free pair of neutral hydrogen and indium atoms, lowest electronic state found | scalar-relativistic r²SCAN | splitting between the two lowest-energy electron configurations found (R = 0.05 Å) 0.13 eV | splitting between the two lowest-energy electron configurations found (R = 0.07 Å) 0.14 eV | splitting between the two lowest-energy electron configurations found (R = 0.1 Å) 0.21 eV | splitting between the two lowest-energy electron configurations found (R = 0.125 Å) 0.25 eV | splitting between the two lowest-energy electron configurations found (R = 0.15 Å) 0.26 eV | splitting between the two lowest-energy electron configurations found (R = 0.2 Å) 0.28 eV